r²SCAN run on In-Hf-Zn-O glass (cation ratio In:Hf:Zn = 67:19:14) (remark: a learned potential made the glass) finished: static relative permittivity = 18.186
r2SCAN+rVV10 run on Zr-Hf-La-O glass (cation ratio Zr:Hf:La = 50:30:20) (remark: a learned potential made the glass; this method failed its lab check; its conductivities tend to be low) finished: thermal conductivity at 100 K from Allen-Feldman theory = 0.439 W m⁻¹ K⁻¹, thermal conductivity at 150 K from Allen-Feldman theory = 0.607 W m⁻¹ K⁻¹, thermal conductivity at 200 K from Allen-Feldman theory = 0.728 W m⁻¹ K⁻¹, thermal conductivity at 250 K from Allen-Feldman theory = 0.813 W m⁻¹ K⁻¹, thermal conductivity at 400 K from Allen-Feldman theory = 0.943 W m⁻¹ K⁻¹, thermal conductivity at 500 K from Allen-Feldman theory = 0.983 W m⁻¹ K⁻¹
r²SCAN run on S-Se-As glass (40 at.% Se and 12 at.% As, balance S) (remark: a learned potential made the glass) finished: static relative permittivity = 7.171
r2SCAN+rVV10 run on Al₃₂.₆Zr₈.₇O₄₄.₁N₁₄.₇ glass (remark: a learned potential made the glass) finished: average Z*(Al) = 2.81 e, average Z*(N) = -2.48 e, average Z*(O) = -2.14 e, average Z*(Zr) = 4.52 e